polar orthorhombic HfO2 (Pca2_1), Sc–Al defect pair (ScHf–AlHf), charge -1, spin 1/2, about C1 symmetry, nucleus: Hf with 7 O at 2.06 to 2.33 Å, 3.61 Å from the atom with the most spin
functional: r2SCAN on HSE06 geometries
remark: this charge is never the stable one; the electron may be partly the host's own; the isotropic part lacks core polarization
A_iso(¹⁷⁷Hf): -4.33 MHz
¹⁷⁷Hf anisotropic hyperfine parameter b (A∥ = a + 2b): 0.29 MHz